Relaxed structures from a DFT study of these cases:
- H2O adsorbed on a full inhibitor layer of butyl(dimethylamino)dimethylsilane (bound by SiMe2(nBu)(NMe2) + H* → SiC6H15* + C2H7N; 2.5 per nm²) on amorphous HfO2 with 6.7 OH per nm²
- the reaction C6H15OSi* + H2O → C6H16OSi + OH* at a full inhibitor layer of butyl(dimethylamino)dimethylsilane (bound by SiMe2(nBu)(NMe2) + H* → SiC6H15* + C2H7N; 2.5 per nm²) on amorphous HfO2 with 6.7 OH per nm²
- the reaction C6H15Si* + H2O → C6H16OSi + H* at a full inhibitor layer of butyl(dimethylamino)dimethylsilane (bound by SiMe2(nBu)(NMe2) + H* → SiC6H15* + C2H7N; 2.5 per nm²) on amorphous HfO2 with 6.7 OH per nm²

They can include metastable forms and reference structures, such as a clean host or a free molecule. Learned potentials proposed many of the starting structures, and made any amorphous part.

A slab (C18H56Hf28O63Si3), relaxed in r2SCAN+rVV10 with the first 49 atoms held:
168
Lattice="11.0452 0 0 -0.3012 10.8186 0 0 0 32.5" pbc="T T F"
H 3.936 6.808 6
O 4.147 7.473 6.655
H 0.503 1.544 7.021
H 2.618 3.776 7.005
O 1.034 0.885 7.479
O 1.971 3.436 7.627
H 6.892 8.544 7.691
O 1.544 9.102 7.869
O 9.528 8.735 8.066
Hf 3.057 7.979 8.209
H 4.377 10.627 8.22
O 2.018 6.307 8.3
O 4.565 9.685 8.312
O 6.901 8.257 8.61
Hf -0.088 9.996 8.559
O 10.165 4.413 8.75
Hf 2.333 1.742 8.914
O 4.261 1.958 8.916
Hf 1.026 4.792 8.981
H 6.879 6.044 8.958
O 9.872 0.572 9.287
O 6.962 5.309 9.578
O 7.571 2.533 9.751
Hf 8.725 8.243 9.782
O 1.72 0.124 9.932
Hf 5.617 9.168 10.042
O 1.548 3.061 10.13
Hf 8.717 4.309 10.109
O 3.958 7.954 10.117
Hf 5.618 2.347 10.356
O 9.403 6.454 10.389
O 10.53 9.066 10.431
O 5.564 0.263 10.567
Hf 8.797 1.012 10.78
O 7.66 9.826 10.836
O 0.983 5.385 10.872
O 5.046 4.194 10.951
O 6.887 7.56 10.973
O 9.74 2.813 11.216
Hf 6.206 5.764 11.69
O 1.466 8.172 11.661
Hf 0.733 10.249 11.7
Hf -0.152 6.857 11.828
Hf 0.517 3.438 11.92
O 7.726 4.499 11.956
O 4.279 2.079 12.061
O 6.846 1.814 12.203
Hf 3.387 7.977 12.179
O 5.192 9.052 12.168
O 9.971 0.176 12.263
O 1 1.496 12.355
O 4.179 6.129 12.359
Hf 5.155 0.302 12.641
O 10.288 5.042 12.608
O 2.781 10.194 12.568
Hf 7.378 8.695 12.748
Hf 4.046 3.943 12.825
O 9.414 8.107 12.797
O 2.067 4.047 13.145
O 6.758 6.897 13.475
O 6.701 10.468 13.483
Hf 7.464 3.161 13.593
O 5.801 4.34 13.639
O 0.449 9.909 13.734
O 0.407 6.864 13.915
Hf 10.774 1.067 13.992
O -0.048 3.153 14.21
O 3.008 8.108 14.236
O 8.852 1.761 14.284
O 4.464 0.052 14.55
Hf 10.256 5.148 14.596
O 3.845 2.734 14.693
Hf 10.148 8.619 14.74
O 8.297 4.719 14.844
O 7.932 8.769 14.844
Hf 2.246 10.103 14.769
O 6.514 1.895 15.015
H 5.717 5.011 15.048
Hf 7.877 0.171 15.144
O 1.551 1.213 15.073
Hf 1.885 3.325 15.079
O 3.212 5.159 15.216
Hf 7.486 6.702 15.391
Hf 1.934 6.818 15.351
O 9.606 10.533 15.394
O 9.519 6.851 15.603
O 0.781 5.012 15.849
Hf 4.788 1.496 15.938
O 5.835 5.494 15.939
O 0.998 8.625 15.871
O 6.464 0.023 16.671
O 3.362 0.063 16.775
O 2.787 3.247 17.049
Hf 4.164 4.911 17.002
H 5.994 9.967 17.047
O 3.129 6.8 17.085
H 8.658 2.833 17.167
H 6.313 3.275 17.173
O 7.119 7.52 17.184
O 5.365 3.113 17.25
H 8.165 4.956 17.478
H 0.329 0.113 17.556
H 0.803 1.762 17.892
H 2.374 3.048 17.894
H 3.03 7.323 17.885
H 9.185 1.354 17.973
H 9.718 5.531 18.02
H 10.059 8.355 18.002
C 8.652 2.298 18.124
C 0.919 0.733 18.238
Si 2.669 0.075 18.281
C 8.673 5.421 18.336
H 1.583 8.587 18.283
H 7.616 2.049 18.376
Si 7.945 7.16 18.553
H 0.969 5.039 18.7
C 9.325 8.398 18.813
H 5.729 0.356 18.852
C 2.233 9.161 18.945
H 8.934 9.419 18.86
H 10.345 3.318 18.982
O 3.975 5.079 18.977
H 3.221 8.698 19.028
H 0.468 0.661 19.232
H 3.912 2.067 19.193
C 9.299 3.116 19.237
H 1.092 6.718 19.2
C 3.76 1.02 19.481
C 8.599 4.449 19.515
C 1.212 5.691 19.547
H 9.863 8.207 19.748
C 5.127 0.387 19.766
H 7.551 4.26 19.779
H 5.978 6.476 19.892
H 1.792 9.158 19.944
C 6.77 7.222 19.999
H 6.296 8.207 20.047
H 4.696 10.164 20.082
H 7.864 0.376 20.218
H 9.315 2.516 20.153
Si 2.923 5.304 20.217
H 0.456 5.518 20.319
H 3.193 1.057 20.42
H 9.054 4.905 20.401
H 6.084 2.161 20.505
H 2.124 3 20.742
C 5.924 1.127 20.835
H 3.905 7.502 20.767
H 7.27 7.049 20.956
C 7.26 0.455 21.127
C 2.73 3.755 21.247
C 3.523 6.665 21.359
H 3.688 3.3 21.503
H 6.813 10.261 21.51
H 5.328 1.185 21.753
H 1.659 7.662 21.795
H 7.84 1.01 21.867
H 4.392 6.282 21.911
H 2.214 4.005 22.179
H 2.937 9.91 22.195
C 2.463 7.161 22.347
H 4.525 9.146 22.253
C 3.637 9.377 22.845
H 1.993 6.31 22.851
C 3.005 8.114 23.414
H 3.94 10.062 23.639
H 3.744 7.58 24.022
H 2.19 8.388 24.092

A slab (C12H42Hf28O63Si2), relaxed in r2SCAN+rVV10 with the first 49 atoms held:
147
Lattice="11.0452 0 0 -0.3012 10.8186 0 0 0 32.5" pbc="T T F"
H 3.936 6.808 6
O 4.147 7.473 6.655
H 0.503 1.544 7.021
H 2.618 3.776 7.005
O 1.034 0.885 7.479
O 1.971 3.436 7.627
H 6.892 8.544 7.691
O 1.544 9.102 7.869
O 9.528 8.735 8.066
Hf 3.057 7.979 8.209
H 4.377 10.627 8.22
O 2.018 6.307 8.3
O 4.565 9.685 8.312
O 6.901 8.257 8.61
Hf -0.088 9.996 8.559
O 10.165 4.413 8.75
Hf 2.333 1.742 8.914
O 4.261 1.958 8.916
Hf 1.026 4.792 8.981
H 6.879 6.044 8.958
O 9.872 0.572 9.287
O 6.962 5.309 9.578
O 7.571 2.533 9.751
Hf 8.725 8.243 9.782
O 1.72 0.124 9.932
Hf 5.617 9.168 10.042
O 1.548 3.061 10.13
Hf 8.717 4.309 10.109
O 3.958 7.954 10.117
Hf 5.618 2.347 10.356
O 9.403 6.454 10.389
O 10.53 9.066 10.431
O 5.564 0.263 10.567
Hf 8.797 1.012 10.78
O 7.66 9.826 10.836
O 0.983 5.385 10.872
O 5.046 4.194 10.951
O 6.887 7.56 10.973
O 9.74 2.813 11.216
Hf 6.206 5.764 11.69
O 1.466 8.172 11.661
Hf 0.733 10.249 11.7
Hf -0.152 6.857 11.828
Hf 0.517 3.438 11.92
O 7.726 4.499 11.956
O 4.279 2.079 12.061
O 6.846 1.814 12.203
Hf 3.387 7.977 12.179
O 5.192 9.052 12.168
O 9.951 0.16 12.269
O 0.975 1.474 12.335
O 4.174 6.112 12.328
O 2.798 10.18 12.547
Hf 5.142 0.297 12.637
O 10.297 5.034 12.595
Hf 7.384 8.698 12.739
Hf 4.026 4.009 12.772
O 9.41 8.091 12.789
O 2.09 3.852 13.155
O 6.741 6.886 13.467
O 6.686 10.455 13.483
Hf 7.473 3.122 13.614
O 5.77 4.245 13.627
O 0.458 9.901 13.73
O 0.391 6.862 13.907
Hf 10.791 1.062 13.989
O -0.067 3.149 14.23
O 3.031 8.112 14.235
O 8.863 1.732 14.266
O 4.421 0.133 14.544
Hf 10.226 5.143 14.58
Hf 10.164 8.592 14.745
O 8.28 4.701 14.807
O 7.949 8.765 14.829
Hf 2.242 10.086 14.786
H 5.8 4.908 14.922
O 3.218 5.17 14.977
Hf 7.918 0.128 15.129
O 1.58 1.214 15.065
O 6.552 1.84 15.078
Hf 1.871 3.321 15.16
O 3.891 2.823 15.318
Hf 1.949 6.78 15.332
Hf 7.434 6.712 15.377
O 9.638 10.516 15.393
O 9.472 6.838 15.617
O 0.759 5.039 15.81
O 5.88 5.364 15.841
O 1.001 8.601 15.849
Hf 4.93 1.295 16.1
O 6.259 10.671 16.688
Hf 4.215 4.667 16.791
O 3.071 10.682 16.8
O 6.678 7.692 16.967
H 6.199 9.733 16.962
O 2.991 6.457 17.098
O 2.384 3.601 17.248
O 5.181 2.85 17.527
H 0.369 0.246 17.614
H 6.124 7.196 17.584
H 1.723 4.172 17.657
H 3.055 6.916 17.938
H 1.181 1.729 18.143
H 5.793 2.98 18.256
H 1.407 8.282 18.276
Si 2.379 10.588 18.321
C 1.051 0.668 18.358
O 4.85 5.387 18.562
H 5.037 9.791 18.702
C 2.081 8.841 18.924
H 3.027 8.309 19.057
H 4.296 1.437 19.168
H 0.588 0.567 19.343
H 7.44 9.419 19.267
H 6.728 0.916 19.358
C 3.96 0.454 19.514
C 4.853 10.311 19.651
H 1.625 8.909 19.917
H 7.23 4.23 20.003
C 6.459 0.144 20.089
H 3.071 3.398 20.09
H 6.099 2.883 20.232
Si 4.898 5.077 20.164
C 7.302 9.965 20.205
H 4.597 9.516 20.356
H 8.243 10.46 20.45
H 3.504 0.634 20.494
C 6.323 3.912 20.526
H 2.451 4.985 20.554
C 3.284 4.288 20.688
H 6.107 7.114 20.802
H 4.376 7.37 20.862
H 6.308 0.658 21.045
H 7.097 9.23 20.988
C 5.165 6.659 21.136
H 6.558 3.868 21.592
H 3.294 3.989 21.739
H 4.546 9.234 22.352
C 5.191 6.456 22.656
H 5.885 5.646 22.904
H 4.204 6.121 22.995
H 6.589 8.019 23.136
C 4.615 8.847 23.369
C 5.597 7.689 23.465
H 3.613 8.535 23.673
H 4.916 9.676 24.013
H 5.705 7.398 24.515

A molecule (C6H16OSi), relaxed in r2SCAN+rVV10:
24
C6H16OSi
Si -1.051 1.32 0.423
C -1.27 3.041 -0.268
H -0.375 3.65 -0.119
H -1.469 3.013 -1.342
H -2.106 3.555 0.213
C -2.598 0.311 0.215
H -3.45 0.808 0.682
H -2.491 -0.67 0.682
H -2.834 0.157 -0.84
C 2.15 -2.996 -0.157
C 1.917 -1.558 -0.599
C 0.672 -0.941 0.03
C 0.414 0.502 -0.409
H 3.046 -3.42 -0.614
H 1.304 -3.631 -0.433
H 2.267 -3.058 0.927
H 1.825 -1.514 -1.69
H 2.787 -0.945 -0.343
H 0.765 -0.984 1.122
H -0.195 -1.563 -0.22
H 1.307 1.111 -0.214
H 0.271 0.54 -1.497
O -0.815 1.381 2.065
H -0.07 1.891 2.385

A slab (C18H56Hf28O63Si3), relaxed in r2SCAN+rVV10 with the first 49 atoms held:
168
Lattice="11.0452 0 0 -0.3012 10.8186 0 0 0 32.5" pbc="T T F"
H 3.936 6.808 6
O 4.147 7.473 6.655
H 0.503 1.544 7.021
H 2.618 3.776 7.005
O 1.034 0.885 7.479
O 1.971 3.436 7.627
H 6.892 8.544 7.691
O 1.544 9.102 7.869
O 9.528 8.735 8.066
Hf 3.057 7.979 8.209
H 4.377 10.627 8.22
O 2.018 6.307 8.3
O 4.565 9.685 8.312
O 6.901 8.257 8.61
Hf -0.088 9.996 8.559
O 10.165 4.413 8.75
Hf 2.333 1.742 8.914
O 4.261 1.958 8.916
Hf 1.026 4.792 8.981
H 6.879 6.044 8.958
O 9.872 0.572 9.287
O 6.962 5.309 9.578
O 7.571 2.533 9.751
Hf 8.725 8.243 9.782
O 1.72 0.124 9.932
Hf 5.617 9.168 10.042
O 1.548 3.061 10.13
Hf 8.717 4.309 10.109
O 3.958 7.954 10.117
Hf 5.618 2.347 10.356
O 9.403 6.454 10.389
O 10.53 9.066 10.431
O 5.564 0.263 10.567
Hf 8.797 1.012 10.78
O 7.66 9.826 10.836
O 0.983 5.385 10.872
O 5.046 4.194 10.951
O 6.887 7.56 10.973
O 9.74 2.813 11.216
Hf 6.206 5.764 11.69
O 1.466 8.172 11.661
Hf 0.733 10.249 11.7
Hf -0.152 6.857 11.828
Hf 0.517 3.438 11.92
O 7.726 4.499 11.956
O 4.279 2.079 12.061
O 6.846 1.814 12.203
Hf 3.387 7.977 12.179
O 5.192 9.052 12.168
O 9.973 0.177 12.259
O 1 1.496 12.351
O 4.179 6.129 12.356
Hf 5.153 0.3 12.64
O 10.285 5.041 12.602
O 2.783 10.194 12.564
Hf 4.043 3.947 12.826
O 9.412 8.106 12.8
Hf 7.378 8.69 12.75
O 2.067 4.039 13.147
O 6.762 6.89 13.472
O 6.704 10.464 13.484
Hf 7.466 3.159 13.588
O 5.802 4.336 13.634
O 0.449 9.911 13.73
O 0.407 6.863 13.911
Hf 10.779 1.071 13.988
O -0.047 3.156 14.211
O 3.01 8.112 14.24
O 8.853 1.76 14.275
O 4.462 0.044 14.551
Hf 10.258 5.145 14.589
O 3.848 2.744 14.73
Hf 10.152 8.617 14.74
O 8.301 4.717 14.843
Hf 2.241 10.102 14.769
O 7.927 8.76 14.859
O 6.514 1.886 15.006
H 5.712 5.013 15.005
Hf 7.882 0.169 15.141
O 1.553 1.22 15.071
Hf 1.888 3.334 15.09
O 3.222 5.187 15.184
Hf 1.931 6.811 15.35
Hf 7.496 6.69 15.393
O 9.608 10.533 15.381
O 9.527 6.845 15.608
O 0.78 5.017 15.841
Hf 4.801 1.477 15.94
O 5.83 5.488 15.904
O 0.99 8.633 15.859
O 6.459 0.009 16.667
O 3.345 0.064 16.782
H 8.233 2.408 16.91
Hf 4.19 4.922 16.99
H 5.961 9.945 17.007
O 2.745 3.337 17.083
O 3.027 6.731 17.139
O 7.142 7.435 17.208
O 5.321 3.076 17.277
H 6.272 3.218 17.349
H 7.934 4.785 17.444
H 0.295 0.268 17.48
H 10.171 3.733 17.757
H 9.843 9.002 17.849
H 9.299 1.377 17.887
H 0.838 1.879 17.904
C 8.622 2.235 17.922
H 2.263 3.261 17.914
H 2.923 7.222 17.959
C 0.895 0.832 18.201
H 9.941 6.157 18.197
H 1.371 8.604 18.249
Si 2.601 0.076 18.269
C 9.323 3.495 18.414
C 8.381 4.696 18.444
H 8.48 9.968 18.434
H 7.781 1.963 18.567
Si 7.965 7.543 18.616
C 9.063 9.058 18.614
C 9.053 6.016 18.828
H 5.267 10.792 18.84
C 2.032 9.165 18.911
O 4.234 5.188 18.958
H 2.986 8.647 19.042
H 7.542 4.484 19.121
H 0.412 0.737 19.179
H 4.039 1.918 19.18
H 9.748 3.33 19.411
H 1.249 4.637 19.411
C 3.748 0.912 19.508
H 9.569 9.181 19.577
C 5.01 0.077 19.774
H 1.973 3.095 19.931
H 9.418 5.963 19.862
H 5.976 6.897 19.913
H 6.193 8.646 19.917
H 1.569 9.219 19.901
C 6.72 7.692 19.995
H 4.416 9.883 20.072
C 1.856 4.153 20.185
H 3.18 1.045 20.438
Si 3.499 5.038 20.415
H 6.203 1.665 20.61
H 2.25 7.167 20.742
H 6.905 0.07 20.781
C 5.959 0.621 20.84
H 6.449 4.962 21.017
H 7.174 7.64 20.987
H 1.268 4.184 21.107
H 3.96 7.395 21.126
H 4.769 3.085 21.172
C 3.123 6.696 21.195
C 4.577 4.073 21.6
C 5.905 4.755 21.943
C 5.404 0.499 22.253
H 2.901 6.551 22.257
H 4.477 1.064 22.375
H 7.063 2.999 22.396
H 5.709 5.734 22.397
H 3.989 3.898 22.51
H 4.888 10.271 22.486
C 6.817 3.954 22.873
H 6.11 0.87 22.997
H 7.764 4.493 22.983
H 5.315 3.095 24.192
C 6.221 3.701 24.251
H 5.96 4.643 24.741
H 6.925 3.174 24.898

A slab (C12H42Hf28O63Si2), relaxed in r2SCAN+rVV10 with the first 49 atoms held:
147
Lattice="11.0452 0 0 -0.3012 10.8186 0 0 0 32.5" pbc="T T F"
H 3.936 6.808 6
O 4.147 7.473 6.655
H 0.503 1.544 7.021
H 2.618 3.776 7.005
O 1.034 0.885 7.479
O 1.971 3.436 7.627
H 6.892 8.544 7.691
O 1.544 9.102 7.869
O 9.528 8.735 8.066
Hf 3.057 7.979 8.209
H 4.377 10.627 8.22
O 2.018 6.307 8.3
O 4.565 9.685 8.312
O 6.901 8.257 8.61
Hf -0.088 9.996 8.559
O 10.165 4.413 8.75
Hf 2.333 1.742 8.914
O 4.261 1.958 8.916
Hf 1.026 4.792 8.981
H 6.879 6.044 8.958
O 9.872 0.572 9.287
O 6.962 5.309 9.578
O 7.571 2.533 9.751
Hf 8.725 8.243 9.782
O 1.72 0.124 9.932
Hf 5.617 9.168 10.042
O 1.548 3.061 10.13
Hf 8.717 4.309 10.109
O 3.958 7.954 10.117
Hf 5.618 2.347 10.356
O 9.403 6.454 10.389
O 10.53 9.066 10.431
O 5.564 0.263 10.567
Hf 8.797 1.012 10.78
O 7.66 9.826 10.836
O 0.983 5.385 10.872
O 5.046 4.194 10.951
O 6.887 7.56 10.973
O 9.74 2.813 11.216
Hf 6.206 5.764 11.69
O 1.466 8.172 11.661
Hf 0.733 10.249 11.7
Hf -0.152 6.857 11.828
Hf 0.517 3.438 11.92
O 7.726 4.499 11.956
O 4.279 2.079 12.061
O 6.846 1.814 12.203
Hf 3.387 7.977 12.179
O 5.192 9.052 12.168
O 9.951 0.16 12.269
O 0.974 1.475 12.335
O 4.172 6.114 12.327
O 2.798 10.182 12.55
Hf 5.141 0.297 12.638
O 10.299 5.035 12.599
Hf 7.385 8.704 12.739
Hf 4.023 4.007 12.766
O 9.411 8.092 12.786
O 2.087 3.861 13.157
O 6.745 6.889 13.462
O 6.682 10.457 13.491
Hf 7.476 3.122 13.614
O 5.772 4.247 13.605
O 0.458 9.903 13.731
O 0.389 6.867 13.912
Hf 10.791 1.062 13.991
O -0.067 3.149 14.235
O 3.028 8.115 14.237
O 8.862 1.729 14.266
O 4.424 0.137 14.548
Hf 10.225 5.144 14.584
Hf 10.161 8.592 14.743
O 8.279 4.7 14.8
O 7.955 8.768 14.825
Hf 2.243 10.091 14.786
H 5.783 4.917 14.875
O 3.217 5.184 14.982
Hf 7.915 0.132 15.139
O 1.583 1.217 15.062
O 6.556 1.851 15.088
Hf 1.874 3.325 15.161
O 3.9 2.836 15.297
Hf 1.943 6.786 15.34
Hf 7.427 6.711 15.369
O 9.636 10.518 15.396
O 9.469 6.839 15.623
O 0.762 5.043 15.808
O 5.864 5.369 15.795
O 1.003 8.609 15.854
Hf 4.926 1.308 16.101
O 6.251 10.684 16.702
Hf 4.218 4.687 16.786
O 3.066 10.712 16.808
O 6.611 7.716 16.91
H 6.177 9.743 16.966
O 2.954 6.438 17.129
O 2.393 3.598 17.244
H 9.802 3.691 17.2
H 0.295 0.099 17.496
O 5.156 2.863 17.538
H 7.515 4.28 17.47
H 6.006 7.212 17.473
H 1.723 4.163 17.649
H 1.004 1.65 17.962
H 3.035 6.915 17.958
C 0.93 0.596 18.233
C 9.431 3.681 18.233
H 8.438 5.589 18.192
H 5.762 2.961 18.277
C 8.161 4.532 18.318
H 1.458 8.289 18.29
Si 2.314 10.629 18.3
H 9.178 2.634 18.448
O 5.001 5.503 18.447
H 10.87 5.16 18.887
C 2.119 8.877 18.927
H 4.984 10.027 18.93
H 3.093 8.388 19.035
H 0.354 3.484 19.14
H 0.442 0.526 19.21
H 4.052 1.621 19.186
C 10.538 4.155 19.165
C 3.755 0.631 19.548
H 7.136 7.594 19.496
H 6.532 1.223 19.593
C 7.379 4.356 19.628
H 7.104 3.297 19.752
Si 5.869 5.469 19.827
C 4.688 10.572 19.835
H 1.679 8.92 19.928
H 10.201 4.194 20.202
C 6.463 7.188 20.255
H 5.618 7.875 20.346
C 6.218 0.494 20.351
H 6.747 10.603 20.439
H 3.194 0.816 20.471
H 8.029 4.563 20.488
H 4.41 9.8 20.562
H 4.312 3.878 20.906
C 4.774 4.825 21.197
H 6.992 7.187 21.212
H 3.966 5.532 21.403
H 5.182 1.915 21.628
C 5.995 1.189 21.686
H 6.89 1.72 22.017
H 5.32 4.66 22.129
H 5.733 0.462 22.459
